Computed values

We ran embedded-cluster CASCI(3,5) on r2SCAN orbitals on Cs2LiInCl6:Mo³⁺ under a pressure of 7 GPa and found that its ⁴A_2g → ²E_g excitation energy is 1.213 eV, its Stokes shift of the ⁴T_2 emission is 0.511 eV and its emission energy is 1.213 eV.